First-principles data

## Ge at the Σ13 (31-40)[0001] symmetric tilt grain boundary in hcp Ru, substituting for Ru 0.6 Å from the boundary plane, one solute atom per 0.83 nm²
r2SCAN results
remark: this method missed its lab check
solute binding energy relative to a substitutional site in bulk Ru, negative if bound: -1.30 eV